DFT results

formula; symmetry; method; E_coh (DMC) [eV/atom]; measured
rhombohedral CaBa2B6O12; R-3; diffusion Monte Carlo on cohesion (with LDA's fixed nodes); 6.50; -
tetragonal calcium carbide (CaC2); I4/mmm; diffusion Monte Carlo on cohesion (with LDA's fixed nodes); 5.88; -
Mg3N2; Ia-3; diffusion Monte Carlo on cohesion (with LDA's fixed nodes); 3.77; cohesive energy 439.58 kcal/mol (0 K)
hexagonal antiperovskite Ba3SbN; P63/mmc; diffusion Monte Carlo on cohesion (with LDA's fixed nodes); 3.64; -
orthorhombic BaKPS4; Pnma; diffusion Monte Carlo on cohesion (with LDA's fixed nodes); 3.95; -
monoclinic sodium orthothioborate (Na3BS3); C2/c; diffusion Monte Carlo on cohesion (with LDA's fixed nodes); 3.72; -
monoclinic BaSF; C2/m; diffusion Monte Carlo on cohesion (with LDA's fixed nodes); 4.91; -
Y2OSe2; C2/m; diffusion Monte Carlo on cohesion (with LDA's fixed nodes); 6.14; -
monoclinic Y2O4; C2/m; diffusion Monte Carlo on cohesion (with LDA's fixed nodes); 6.47; -
orthorhombic Na2MgCl4 (sodium magnesium chloride); Pbam; diffusion Monte Carlo on cohesion (with LDA's fixed nodes); 3.449; -
monoclinic Sc2OTe2; C2/m; diffusion Monte Carlo on cohesion (with LDA's fixed nodes); 5.17; -
chalcopyrite-type LiPN2; -; diffusion Monte Carlo on cohesion (with LDA's fixed nodes); 4.60; -
Sr2TeF2; I4/mmm; diffusion Monte Carlo on cohesion (with LDA's fixed nodes); 4.89; -
cubic Si3As4; P-43m; diffusion Monte Carlo on cohesion (with LDA's fixed nodes); 3.67; -
cubic arsenic (As); I2_13; diffusion Monte Carlo on cohesion (with LDA's fixed nodes); 2.81; As (R-3m): cohesive energy 69 kcal/mol (heat of sublimation)
tetragonal ordered InAs0.5P0.5; P-4m2; diffusion Monte Carlo on cohesion (with LDA's fixed nodes); 3.16; -